r²SCAN on HSE06 geometries gives a Fe dopant on an Y site (FeY) in cubic Y2O3 (charge 0, spin 5/2, on the Y site with 6 O at a mean 2.28 Å, about S6 symmetry, nucleus: Y with 6 O at 2.24 to 2.34 Å, 3.97 Å from the atom with the most spin, mean of 6 alike) (remark: hardly checked against measurements for such a metal; the isotropic part lacks core polarization) a ⁸⁹Y isotropic hyperfine coupling constant of -0.62 MHz and an anisotropic ⁸⁹Y hyperfine parameter b (A∥ = a + 2b) of -0.12 MHz. r²SCAN on HSE06 geometries gives the Y–C complex (YAl–CO) in alpha-Al2O3 (space group #167) (charge +3, spin 1/2, about C1 symmetry, nucleus: Y with 9 O at 2.01 to 3.01 Å and 1 C at 2.31 Å, part of the defect, 2.31 Å from the atom with the most spin) (remark: the isotropic part lacks core polarization) a ⁸⁹Y isotropic hyperfine coupling constant of -13.4 MHz and an anisotropic ⁸⁹Y hyperfine parameter b (A∥ = a + 2b) of -2.73 MHz. DD-PBE0 on HSE06 geometries predicts that the vacancy–Y complex (VO–YHf) in polar orthorhombic HfO2 (space group #29) (charge +2, spin 1/2, on the O site with 3 Hf at a mean 2.10 Å, about C1 symmetry, nucleus: Y with 7 O at 2.17 to 2.82 Å, part of the defect, 2.34 Å from the atom with the most spin) (remark: the electron may be partly the host's own; the isotropic part lacks core polarization) has a ⁸⁹Y isotropic hyperfine coupling constant of 1.02 MHz and an anisotropic ⁸⁹Y hyperfine parameter b (A∥ = a + 2b) of -0.65 MHz. DD-PBE0 on HSE06 geometries predicts that the Y–B complex (YHf–BSi) in HfSiO4 (space group #141) (charge -1, spin 1/2, about Cs symmetry, nucleus: Y with 8 O at 2.22 to 2.44 Å, part of the defect, 2.44 Å from the atom with the most spin) (remark: the isotropic part lacks core polarization) has a ⁸⁹Y isotropic hyperfine coupling constant of -11.0 MHz and an anisotropic ⁸⁹Y hyperfine parameter b (A∥ = a + 2b) of -2.80 MHz. HSE06 predicts that Y on Zr's site next to interstitial H in HfZrO4 (space group Pc) (polar orthorhombic phase, Hf and Zr in alternate (001) planes, charge -1, spin 1/2, about C1 symmetry, nucleus: Y with 7 O at 2.15 to 2.36 Å and 1 H at 2.69 Å, part of the defect, 5.09 Å from the atom with the most spin) (remark: hardly checked against measurements for such a metal; this charge is never the stable one; the isotropic part lacks core polarization) has a ⁸⁹Y isotropic hyperfine coupling constant of 0.80 MHz and an anisotropic ⁸⁹Y hyperfine parameter b (A∥ = a + 2b) of -0.10 MHz. DD-PBE0 on HSE06 geometries predicts that the Y–Y complex (YZr–YZr) in zircon (ZrSiO4) (charge -1, spin 1/2, about Cs symmetry, nucleus: Y with 8 O at 2.22 to 2.47 Å, part of the defect, 2.47 Å from the atom with the most spin) (remark: the isotropic part lacks core polarization) has a ⁸⁹Y isotropic hyperfine coupling constant of 2.92 MHz and an anisotropic ⁸⁹Y hyperfine parameter b (A∥ = a + 2b) of 0.06 MHz. PBEsol on HSE06 geometries predicts that the vacancy–Y complex (VAl–YAl) in 2H-AlN (charge 0, spin 3/2, about Cs symmetry, nucleus: Y with 5 N at 2.15 to 2.61 Å, part of the defect, 4.28 Å from the atom with the most spin) (remark: the isotropic part lacks core polarization) has a ⁸⁹Y isotropic hyperfine coupling constant of 2.23 MHz and an anisotropic ⁸⁹Y hyperfine parameter b (A∥ = a + 2b) of -0.54 MHz. HSE06 predicts that the vacancy–Y complex (VO–YLa) in hexagonal La2O3 (space group #164) (charge +1, spin 1/2, on the O site with 6 La at a mean 2.73 Å, about Cs symmetry, nucleus: Y with 6 O at 2.19 to 2.61 Å, part of the defect, 3.97 Å from the atom with the most spin) (remark: the isotropic part lacks core polarization) has a ⁸⁹Y isotropic hyperfine coupling constant of -17.0 MHz and an anisotropic ⁸⁹Y hyperfine parameter b (A∥ = a + 2b) of -2.53 MHz. r²SCAN on HSE06 geometries predicts that the Y–F complex (YZr–FO) in monoclinic ZrO2 (charge +1, spin 1/2, on the O site with 3 Zr at a mean 2.09 Å, about C1 symmetry, nucleus: Y with 6 O at 2.17 to 2.40 Å and 1 F at 2.23 Å, part of the defect, 2.4 Å from the atom with the most spin) (remark: the isotropic part lacks core polarization) has a ⁸⁹Y isotropic hyperfine coupling constant of 2.03 MHz and an anisotropic ⁸⁹Y hyperfine parameter b (A∥ = a + 2b) of -0.69 MHz.